Simulation summary

We ran HSE06 on r²SCAN geometries on a Zn atom (bonded to 4 O; 2.46 Å from the defect) at an O vacancy (charge +2; the missing O was bonded to 1 In, 1 Ga and 2 Zn; nearest metals In at 2.2 Å, Ga at 2.4 Å, Zn at 2.4 Å, Zn at 2.5 Å and In at 3.6 Å) in InGaZnO$_{4}$ (amorphous, quench rate = 270 K/ps) (remark: such values missed their lab check; a learned potential made the glass) and found that its ⁶⁷Zn quadrupole coupling C_Q (eQV_zz/h) is 43.3 MHz.